Computed values

Q: What does ωB97M-V/SMD//B3LYP-D4 give for the aqueous cleavage of the Ge-Ge bond of GeH2(GeH3)-GeH3 (a cluster model of germanium) by two HF (with 3 extra waters treated explicitly, 1 mol L⁻¹ preassembled etchant, direct pathway involving no adduct) (remark: this method missed its lab check; ωB97M-V's barriers for Ge and SiGe are far above those from measured etch rates)?
A: The gas-phase electronic part of the Gibbs energy barrier at 25 °C is 156.4 kJ/mol, the continuum solvation part of the Gibbs energy barrier at 25 °C is -37.9 kJ/mol, the zero-point part of the Gibbs energy barrier at 25 °C is -6.1 kJ/mol, the thermal enthalpy part of the Gibbs energy barrier at 25 °C is 2.5 kJ/mol and the entropic (-TΔS) part of the Gibbs energy barrier at 25 °C is 48.3 kJ/mol.